## RbLiBa2Hg2Se2S2F2 (space group C2/m)
r2SCAN+rVV10 results
density ρ: 5.85 g/cc
ΔE vs. competing phases: 44 meV per atom
E_coh per atom: 3.75 eV atom⁻¹

## InAlI4 (space group I-4)
HSE06 results
calculated E_g: 3.87 eV

## monoclinic Pd11Ag24I (space group Cm)
r2SCAN results
density ρ: 10.67 g/cc
ΔE vs. competing phases: 58 meV per atom
E_coh per atom: 3.23 eV atom⁻¹
density of states at the Fermi energy: 0.28 per eV per atom

## Hf5Pd3 (space group P63/mcm), (20-21) surface
r2SCAN results
remark: perhaps lowered by a distortion
surface formation energy: 1.81 J m⁻²

## tetragonal BaMn3Co8Si3P2 (space group P4/mmm)
r2SCAN results
incompressibility: 132 GPa

## zircon-type ScAsO4 (space group I41/amd), neutral O monovacancy (V_O)
r2SCAN0 results
change in net magnetic moment per vacancy: 0.00 μ_B

## Ba2InN (space group Cmcm), (001) surface
r2SCAN+rVV10 results
vacuum work function: 2.42 eV

## trigonal Ag7Au11In2 (space group P-3m1)
r2SCAN results
cell volume per atom: 17.8 Å3/atom

## rhombohedral perovskite LaGaO3
r2SCAN results
density ρ: 7.23 g/cc
ΔE vs. competing phases: -15 meV per atom
E_coh per atom: 6.02 eV atom⁻¹
observed: LaGaO3 (perovskite, Pnma): density = 7.208 g/cm³ (from unit-cell volume)

## CaSnO3 (space group R-3)
HSE06 results
calculated direct gap E_g^dir: 5.06 eV

## orthorhombic LaCeScPN5 (space group Fmmm)
r2SCAN results
density ρ: 6.34 g/cc
E_coh per atom: 5.91 eV atom⁻¹

## triclinic CuTa2O6 (space group P1)
r2SCAN results
cell volume per atom: 12.1 Å3/atom

## triclinic Bi11PtTa3MoO28 (100) surface (space group P1)
r2SCAN results
surface formation energy: 0.63 J m⁻²

## InVO2F4 (space group P21/m)
r2SCAN+rVV10 results
density ρ: 3.86 g/cc
ΔE vs. competing phases: 72 meV per atom
E_coh per atom: 4.79 eV atom⁻¹

## hexagonal SrPdC4 (space group P6/mmm)
r2SCAN results
average surface energy of the equilibrium crystal shape: 0.58 J m⁻²
proportion of the equilibrium particle surface occupied by the dominant facet type: 67 %
Wulff shape flatness: 6.6
elongation of the crystal's equilibrium form: 1
Wadell sphericity of the Wulff polyhedron: 0.56
formation energy ΔE_f for a 5 nm crystallite: -0.064 eV atom⁻¹

## trigonal ScGeSe3 (space group P-31m)
DD-RSH-CAM with spin-orbit coupling results
calculated E_g: 1.91 eV